Simulation summary

Calculations on Bi1 Sb1 Te3 (space group C2/m, monoclinic) (C2/m ordering, 67% unlike pairs) with LDA (remark: doubtful: it includes the strain energy of another functional's geometry) yield a formation energy of -0.2 eV per atom.

Calculations on Ga3B3N5As (space group P3m1) (-1.6% biaxial strain in the (0001) plane) with r2SCAN+D4 (remark: doubtful) yield a density of states within about 0.4 eV of the Fermi level of 0.108 states/eV per atom.

With PBE, we obtain for ordered PtGe0.5Si0.5 (space group Pmc21, orthorhombic) a density of 12.62 g/cm³, a mean distance to the nearest neighbour of 2.450 Å, a lattice constant a of 3.699 Å, a lattice constant b of 6.080 Å, a lattice constant c of 5.743 Å and a mean distance from the Pt site to its 10 nearest neighbours of 2.738 Å.

With PBEsol, we obtain for ZnSnPbCl6 (space group P312) (on the lattice of CdSnPbCl6) (remark: doubtful) a mean electronic relative permittivity of 4.817 and a long-wavelength refractive index (mean over directions) of 2.195.